We ran binary-encounter-Bethe (BEB) theory on Hartree-Fock orbitals with an ωB97M-V threshold on gaseous Cu(NMe2) (name: (dimethylamido)copper) (remark: not checked against measurements; Hartree-Fock's electronic state may differ from DFT's) and found that its Maxwellian-averaged ionization rate coefficient at an electron temperature of 2 eV is 7.9e-16 m³/s, its Maxwellian-averaged ionization rate coefficient at an electron temperature of 3 eV is 4e-15 m³/s, its Maxwellian-averaged ionization rate coefficient at an electron temperature of 5 eV is 1.8e-14 m³/s and its Maxwellian-averaged ionization rate coefficient at an electron temperature of 10 eV is 8e-14 m³/s.
We ran r²SCAN+rVV10 on the reaction N(surface) + 3 HBr(g) → 3 Br(surface) + NH3(g) on initially bare (10-10) surface of AlN after replacing 2.2 N per nm² with 3 Br each (lateral cell area of 0.93 nm²) (remark: not checked against measurements) and found that its mean differential reaction energy over the range from zero to this coverage is -4.93 eV and its interval-averaged reaction energy (coverage from 1.1/nm² to the current coverage) is -4.66 eV.
When the reaction O-[C4H12NSi]* + Ru(dmpd)2 → O-Ru(dmpd)* + [C4H12NSi]dmpd (Ru(dmpd)2 = bis(2,4-dimethylpentadienyl)ruthenium) at a full inhibitor layer of bis(dimethylamino)dimethylsilane (bound by SiMe2(NMe2)2 + H* → SiC4H12N* + C2H7N; 2.1 per nm²) on amorphous SiO2 surface with an OH density of 4.1 nm⁻² (lateral cell area: 1.45 nm²) is calculated with r²SCAN+rVV10 (remark: not checked against measurements; one patch of a glass that a learned potential made; the slab has a lower form), the reaction energy before product desorption, relative to the separated reactants is 1.89 eV and the reaction energy including product desorption, relative to the separated reactants is 2.50 eV.
When an O atom (bonded to 1 In and 2 Ga; 2.72 Å from the defect) at an O vacancy (charge 0; the missing O was bonded to 2 In and 1 Ga; nearest metals Ga at 1.6 Å, In at 1.8 Å, In at 2.4 Å, Ga at 3.4 Å and In at 3.6 Å) in low-density amorphous InGaZnO4 (4.75 g/cm³) is calculated with LAK on r²SCAN geometries (remark: such values missed their lab check; a learned potential made the glass), the ¹⁷O QCC (C_Q) is 5.28 MHz.
We ran PBEsol ΔSCF on r²SCAN+rVV10 geometries on an N atom (bonded to 2 H and N, and to Hf of the surface) of intact adsorbed N2H4 on OH-terminated amorphous HfO2 (6.7 OH nm⁻²) (areal coverage of 0.84 per square nanometer) (remark: not checked against measurements; one small patch, and a learned potential made the glass) and found that its ΔBE(N 1s) vs. N bonded to 2 H and N in N2H4(g) is -0.14 eV.
We ran GGA-PBEsol on a substitutional Sb impurity (SbFe) in bcc Fe in Im-3m and found that its on-site magnetic moment of the solute is 0.0 μ_B and its total magnetization change on defect formation is -2.8 μ_B.
We ran r²SCAN+rVV10 on a Cl atom (bonded to Mo) of intact adsorbed MoOCl4 on uncovered (111) face of iridium (areal coverage of 0.98 per square nanometer) (remark: partly dissociated, with a bond stretched by over 18%; at best metastable, as a reacted form is lower) and found that its Cl-Mo bond distance is 2.29 Å and its height above the topmost non-hydrogen atom of the adsorbate-free surface is 4.4 Å.
When an isolated pair of neutral I and Hg atoms (lowest electronic state found, relative to the separate atoms) is calculated with scalar-relativistic LDA (remark: not checked against measurements), the interaction potential at an internuclear distance of 0.9 Å is 564.1 eV, the interaction potential at an internuclear distance of 1 Å is 357.0 eV, the interaction potential at an internuclear distance of 1.1 Å is 227.3 eV, the interaction potential at an internuclear distance of 1.2 Å is 146.0 eV, the interaction potential at an internuclear distance of 1.3 Å is 94.60 eV and the interaction potential at an internuclear distance of 1.4 Å is 61.70 eV.
We ran rev-vdW-DF2 on atomic oxygen adsorbed on ruthenium (0001) with C2H5 preadsorbed at 2.9 per nm² (simulation cell of 1.02 nm² in the surface plane) (remark: the search may have missed a lower arrangement of the layer) and found that its shortest O–Ru bond length between adsorbate and surface is 1.99 Å.
When WO2 adsorbed on Si-terminated t-WSi2(112) is calculated with rev-vdW-DF2 (remark: this method missed its lab check on binding energies; the surface itself rearranges), the Gibbs adsorption energy within the harmonic approximation at 200 °C and 10 Pa is -4.48 eV, the Gibbs adsorption energy within the harmonic approximation at 300 °C and 10 Pa is -4.20 eV and the Gibbs adsorption energy within the harmonic approximation at 400 °C and 10 Pa is -3.92 eV.
We ran r²SCAN+rVV10 on (Zn, Ti)-codoped w-AlN with Zn on 16.7% and Ti on 16.7% of cation sites ((0001) film, +3% epitaxial strain, one Al32Zn8Ti8N48 SQS supercell) (remark: this method missed its lab check) and found that its in-plane optical dielectric constant (perpendicular to c) is 5.36 and its electronic contribution-only relative permittivity ε_∞,33, 3 ∥ c is 5.70.
When gaseous ClO2F⁺ (doublet, in loosely held pieces, cation of: fluorodioxochlorine) is calculated with ωB97X-D3(BJ), the vibrational wavenumber in the harmonic approximation (mode 1 out of 6, lowest first) is 66 cm^-1, the vibrational wavenumber in the harmonic approximation (mode 2 out of 6, lowest first) is 90 cm^-1, the vibrational wavenumber in the harmonic approximation (mode 3 out of 6, lowest first) is 132 cm^-1, the vibrational wavenumber in the harmonic approximation (mode 4 out of 6, lowest first) is 553 cm^-1, the vibrational wavenumber in the harmonic approximation (mode 5 out of 6, lowest first) is 1223 cm^-1 and the vibrational wavenumber in the harmonic approximation (mode 6 out of 6, lowest first) is 1483 cm^-1.
When an O atom (bonded to 2 In and 2 Zn; 3.50 Å from the defect) at an O vacancy (charge +2; the missing O was bonded to 1 In and 3 Zn; nearest metals Zn at 1.8 Å, Zn at 2.4 Å, Zn at 2.5 Å, Zn at 2.9 Å and In at 3.2 Å) in amorphous phase of In-Ga-Zn-O with 5:1:6 cation stoichiometry is calculated with HSE06 on r²SCAN geometries (remark: such values missed their lab check; a learned potential made the glass), the ¹⁷O QCC (C_Q) is 3.45 MHz.
We ran r²SCAN+rVV10 on polar orthorhombic Hf0.5Zr0.5O2 (space group 29) with cation-site Ca at 3.12% and compensating O vacancies on 1.56% of the O sublattice (Zr16Hf15CaO63 SQS (one configuration), (001) film strained biaxially by +2%, collective polarization reversal, o-t-o path) (remark: the tetragonal structure is no minimum here, so the path may pass by others) and found that its volume per cation site at the transition state is 34.65 Å3 and its calculated VBM–CBM gap (at the transition state) is 4.26 eV.
We ran LDA on a 4-layer stack of H-MoTe2 in AbA BcB CaC BcB stacking (sites lettered from the bottom, anions in capitals) (remark: not checked against measurements) and found that its change in average atomic-site electrostatic potential from layer 1 to layer 2 (numbered from the bottom up) is -54.8 mV, its change in average atomic-site electrostatic potential from layer 2 to layer 3 (numbered from the bottom up) is -63.1 mV and its change in average atomic-site electrostatic potential from layer 3 to layer 4 (numbered from the bottom up) is 48.5 mV.
When a short-circuited W(110)/Hf0.5Zr0.5O2(001)/W(110) capacitor with a polar Pca2_1 film (8 cation planes thick, ordered alloy, bcc W strained to fit the film, abrupt single-domain model, polarization counted from cubic fluorite, with 1/2 O removed and 1/2 F added for each outermost cation at its top interface, polarized toward the top interface) is calculated with LDA on r²SCAN+rVV10 geometries (remark: not checked against measurements), the out-of-plane electric field E_z inside the film (negative if antiparallel to P) is 0.4 MV/cm.
We ran r²SCAN on C in an interstitial site at the (011) twin boundary of MnP-structured NiSi (areal solute density 1/0.66 nm⁻²) (remark: not checked against measurements) and found that its segregation energy for the energetically preferred site, interstitial solute in bulk NiSi as reference (negative = stable segregation) is -0.66 eV.
We ran r²SCAN on polar orthorhombic Hf0.25Zr0.75O2 (space group 29) with cation-site Gd at 12.5% and compensating O vacancies on 3.12% of the O sublattice (zero external stress, one Zr21Hf7Gd4O62 SQS supercell, one domain, index 1 for the long axis and 3 for the polar axis, pointing along P relative to fluorite) (remark: not checked against measurements; the polar phase is strongly distorted; a more distorted form of the stress-free polar phase is lower; linear only in small strains) and found that its 31 component of the piezoelectric stress tensor e is -1.34 C m⁻², its 32 component of the piezoelectric stress tensor e is -1.04 C m⁻², its 15 component of the piezoelectric stress tensor e is 0.04 C m⁻² and its 24 component of the piezoelectric stress tensor e is 0.90 C m⁻².
When substitutional Cr on the Si site (CrSi) in 4H-SiC (4H polytype, charge -1, spin 3/2, on the quasi-cubic site of Si, about Cs symmetry, nucleus: Cr with 4 C at 2.00 to 2.03 Å, part of the defect and with the most spin) is calculated with HSE (remark: not checked against measurements), the chromium-53 nuclear quadrupole coupling constant (NQCC) is 31.5 MHz and the nuclear quadrupole coupling asymmetry η is 0.57.
When the reaction N-H* + Ru(cymene)(chd) → N-Ru(cymene)(chd·H)* (Ru(cymene)(chd) = (1,3-cyclohexadiene)(p-cymene)ruthenium) at a full inhibitor layer of acetic acid (bound by AcOH + NH2* → C2H3O2* + NH3; 4.3 per nm²) on amorphous Si3N4 film surface with NH2 and NH site densities of 4.3 and 4.3 nm⁻², respectively (lateral cell area: 1.16 nm²) is calculated with r²SCAN+rVV10 (remark: a spectator ligand has slipped on or left its metal; one patch of a glass that a learned potential made; the slab has a lower form), the H–C distance of the forming or breaking bond in the activated complex is 1.74 Å, the Ru–N distance of the forming or breaking bond in the activated complex is 2.32 Å, the N–H distance of the forming or breaking bond in the activated complex is 1.40 Å and the Ru–C distance of the forming or breaking bond in the activated complex is 2.16 Å.
When substitutional Sb on the Al site (SbAl) in alpha-Al2O3 in R-3c (charge state -2) is calculated with r²SCAN (remark: such values missed their lab check), the mean initial-state O 1s binding energy shift of 3 atoms at 2.1 Å from the defect centre, relative to the pristine crystal is -0.96 eV, the mean initial-state O 1s binding energy shift of 3 atoms at 2.8 Å from the defect centre, relative to the pristine crystal is -1.77 eV, the mean initial-state O 1s binding energy shift of 3 atoms at 2.9 Å from the defect centre, relative to the pristine crystal is -0.68 eV and the O 1s binding energy shift relative to defect-free bulk in the initial-state approximation (single atom 4.2 Å from the defect centre) is -0.93 eV.
We ran GGA-PBEsol on La,Ge-codoped polar orthorhombic (Pca2_1) HfO2 with La on 12.5% and Ge on 6.25% of the cation sites and compensating vacancies on 3.12% of the O sites (zero external stress, one Hf26La4Ge2O62 SQS supercell, one domain, index 1 for the long axis and 3 for the polar axis, pointing along P relative to fluorite) (remark: not checked against measurements; the polar phase is strongly distorted) and found that its thin-film piezoelectric coefficient d33,f along c, substrate-clamped is -2.56 pm/V.
When Ti substituting for Rh at the Σ3 (111)[1-10] symmetric tilt grain boundary in CsCl-type RhAl (one solute atom per 0.61 nm²) is calculated with GGA-PBEsol (remark: not checked against measurements; the fracture surfaces are metastable), the Rice-Wang change in work of separation per solute atom, solute at its most stable site on either fracture surface (negative if embrittling) is -1.02 eV.
We ran GGA-PBEsol on a 2-atom Sn cluster on graphene (lowest form found, unreacted with the surface) (remark: the same calculation in r2SCAN+rVV10 missed its lab check) and found that its cluster binding energy per atom vs. separated adatoms on the surface (positive = bound) is 1.04 eV and its detachment energy of one atom to an isolated adatom is 2.09 eV.